Calculated properties

the reaction CH3NH* → CH3N* + H* on Si-terminated hexagonal MoSi2(10-11) by harmonic transition-state theory on RPBE//rev-vdW-DF2 -> log10 k<sub>f</sub>(200 °C) in s⁻¹ 1.8, log10 k<sub>f</sub>(300 °C) in s⁻¹ 3.9, log10 k<sub>f</sub>(400 °C) in s⁻¹ 5.3, log10 k<sub>b</sub> (s⁻¹ per site, unit coverages) at 300 °C 4.1
the reaction RhCl(PF3)* → Rh(PF3)* + Cl* on Al/Rh-terminated RhAl(110) by harmonic transition-state theory on optB88-vdW//rev-vdW-DF2 (remark: the same calculation in rev-vdW-DF2 missed its lab check on barriers; the saddle has no imaginary mode on a rigid slab) -> log10 k<sub>f</sub>(200 °C) in s⁻¹ 9.1, log10 k<sub>f</sub>(300 °C) in s⁻¹ 9.7, log10 k<sub>f</sub>(400 °C) in s⁻¹ 10.2, log10 k<sub>b</sub> (s⁻¹ per site, unit coverages) at 300 °C 10.9
the reaction CH2C(O)CHCHCHCH* → CHCHCHCHC(CH)O* + H* on Ir(211) by harmonic transition-state theory on r2SCAN+rVV10//rev-vdW-DF2 (remark: the same calculation in rev-vdW-DF2 missed its lab check on barriers) -> log10 k<sub>f</sub>(200 °C) in s⁻¹ 8.3, log10 k<sub>f</sub>(300 °C) in s⁻¹ 9.2, log10 k<sub>f</sub>(400 °C) in s⁻¹ 9.8, log10 k<sub>b</sub> (s⁻¹ per site, unit coverages) at 300 °C 4.3
reaction AlH2(Me-amd)* → AlH(Me-amd)* + H* on Al/Ni-terminated NiAl(110), Me-amd: N,N'-dimethylacetamidinate by harmonic transition-state theory on RPBE//rev-vdW-DF2 -> log10 k<sub>f</sub>(200 °C) in s⁻¹ 12.3, log10 k<sub>f</sub>(300 °C) in s⁻¹ 12.4, log10 k<sub>f</sub>(400 °C) in s⁻¹ 12.5, log10 k<sub>b</sub> (s⁻¹ per site, unit coverages) at 300 °C 11.2, log₁₀ of the surface reaction probability per collision from the gas phase at 300 °C 0.0
the reaction SiCl3* → SiCl2* + Cl* on Rh(111) by harmonic transition-state theory on RPBE//rev-vdW-DF2 -> log10 k<sub>f</sub>(200 °C) in s⁻¹ 10.8, log10 k<sub>f</sub>(300 °C) in s⁻¹ 11.1, log10 k<sub>f</sub>(400 °C) in s⁻¹ 11.2, log10 k<sub>b</sub> (s⁻¹ per site, unit coverages) at 300 °C 6.0
reaction Ru(EtCp)(dmpd)* + O* → Ru(CH3C(CH)CHC(CH2)CH3)(EtCp)* + OH* on Ru(10-15), dmpd: 2,4-dimethylpentadienyl by harmonic transition-state theory on RPBE//rev-vdW-DF2 (remark: a lower minimum lies just before the saddle) -> log10 of the forward rate coefficient in s⁻¹ per surface site at 200 °C, for unit coverages of the reactants 5.7, log10 of the forward rate coefficient in s⁻¹ per surface site at 300 °C, for unit coverages of the reactants 6.9, log10 of the forward rate coefficient in s⁻¹ per surface site at 400 °C, for unit coverages of the reactants 7.7
SiIOC(CH<sub>3</sub>)(CHC(CH<sub>3</sub>)(O))(ads) → acac(ads) + SiI(ads) on NiSi(111) (Ni/Si-terminated), acac: acetylacetonate by harmonic transition-state theory on optB88-vdW//rev-vdW-DF2 (remark: the same calculation in rev-vdW-DF2 missed its lab check on barriers; the barrier may be too low, as DFT didn't follow the whole path) -> log10 k<sub>f</sub>(200 °C) in s⁻¹ 8.0, log10 k<sub>f</sub>(300 °C) in s⁻¹ 9.1, log10 k<sub>f</sub>(400 °C) in s⁻¹ 9.9, log10 k<sub>b</sub> (s⁻¹ per site, unit coverages) at 300 °C 3.6
reaction Sc(MeCp)2* + H* → Sc(MeCp)* + MeCpH* on Al/Sc-terminated Al3Sc(111), MeCpH: 1-methylcyclopentadiene by harmonic transition-state theory on optB88-vdW//rev-vdW-DF2 (remark: the same calculation in rev-vdW-DF2 missed its lab check on barriers; the surface itself rearranges; only an estimate, as no saddle converged) -> log10 of the forward rate coefficient in s⁻¹ per surface site at 200 °C, for unit coverages of the reactants -4.1, log10 of the forward rate coefficient in s⁻¹ per surface site at 300 °C, for unit coverages of the reactants -1.3, log10 of the forward rate coefficient in s⁻¹ per surface site at 400 °C, for unit coverages of the reactants 0.7, log10 k<sub>b</sub> (s⁻¹ per site, unit coverages) at 300 °C 6.0